First-principles data

## InB3N2P2 (Pmm2), +3% isotropic strain within the (010) plane
rev-vdW-DF2 results
median energy of the optical transitions: 1.850 eV
energy relative to the unstrained cell: 40.00 meV/atom
mean in-plane stress, positive in tension: 14.25 GPa

## Cs2Ca2PAs (I-4m2)
MACE-MPA-0 (machine-learned potential) results
transverse speed of sound in a polycrystal: 1.746 km/s
elastic Debye temperature: 176.5 K